{"compound": "BaLaAu2Sn2", "space_group": "P-3m1", "system": "(11-20) surface, 9.6 Å film", "method": "N12", "remark": "doubtful: it includes the strain energy of another functional's geometry", "surface energy [J/m2]": 0.7}
{"compound": "orthorhombic Sr2AgZn", "space_group": "Amm2", "system": "(010)-oriented surface, film thickness 9.1 Å", "method": "PET-OMAD-S (machine-learned potential)", "surface energy [J/m2]": 0.5}
{"compound": "NaLi2Sb", "space_group": "Fm-3m", "system": "(110) surface, 12.0 Å film", "method": "DFT-PBEsol", "surface energy [J/m2]": 0.6}
{"compound": "orthorhombic HfAuIn", "space_group": "Cmcm", "system": "(001)-oriented surface, film thickness 8.4 Å", "method": "mBEEF", "remark": "doubtful: it includes the strain energy of another functional's geometry", "surface energy [J/m2]": 1.2}
{"compound": "orthorhombic KZrF5", "space_group": "Immm", "system": "(100)-oriented surface, film thickness 10.4 Å", "method": "r2SCAN-L", "remark": "doubtful: it includes the strain energy of another functional's geometry", "surface energy [J/m2]": 0.3}
{"compound": "orthorhombic NbSi2C3", "space_group": "Imm2", "system": "(100)-oriented surface, film thickness 9.4 Å", "method": "DFT-HSE06", "remark": "doubtful: it includes the strain energy of another functional's geometry", "surface energy [J/m2]": 1.9}
{"compound": "SrRuPF", "space_group": "P4/nmm", "system": "(100) surface, 14.0 Å film", "method": "DFT-PBEsol", "surface energy [J/m2]": 1.3}
{"compound": "MgZn2SSe2", "space_group": "Imm2", "system": "(100) surface, 9.9 Å film", "method": "DFT-PBEsol", "surface energy [J/m2]": 0.5}